Computed values

vanadium oxide (V2O5) (space group C2/m, No. 12) was studied in r2SCAN+rVV10, where its pressure coefficient of the mean refractive index equals 34.66 10⁻³ per GPa, its maximum stress-optic constant C equals 27.16 per TPa, its maximum acousto-optic figure of merit M2 for longitudinal waves equals 88.1 10⁻¹⁵ s³/kg and its max. Brillouin FOM (n⁷p²/ρv) equals 1465.1 10⁻⁹ m² s/kg.
Within r2SCAN+rVV10, CsK2As7P4 (space group P1, No. 1) is found to have a pressure coefficient of the mean refractive index of 144.47 10⁻³ per GPa, a maximum stress-optic constant C of 182.73 per TPa, a maximum acousto-optic figure of merit M2 for longitudinal waves of 764.2 10⁻¹⁵ s³/kg and a max. Brillouin FOM (n⁷p²/ρv) of 5420 10⁻⁹ m² s/kg.